Computed values

## ordered Mg$_{0.5}$Zn$_{0.5}$Se in P-4m2, No. 115, point defect Cr$_{\mathrm{i}}$, an ordered alloy
r2SCAN+rVV10 results
Cr–Se nearest-neighbour bond length for charge +3: 2.66 Å
Cr–Se nearest-neighbour bond length for charge +2: 2.66 Å
Cr–Zn nearest-neighbour bond length for charge 0: 2.43 Å